Crystal & Symmetry & Functional & Total magnetic moment per atom [μ_B/atom] \\
\hline
tetragonal Mn4N3 & No. 139 & vdW-DF2 & 1.18 \\